Simulation summary

According to DFT (r2SCAN), orthorhombic Mn14CoRu in Cmmm, no. 65 has a V/N of 14.2 Å³ per atom.
At the r²SCAN+rVV10 level, monoclinic Y6PtTe3Se2 in C2/m, no. 12 shows a V/N of 26.7 Å³ per atom.